{"formula": "Pt3Pd5Si8", "sg": "Cm", "xc": "LDA", "density of states within about 0.4 eV of the Fermi energy [states/eV per atom]": 0.263}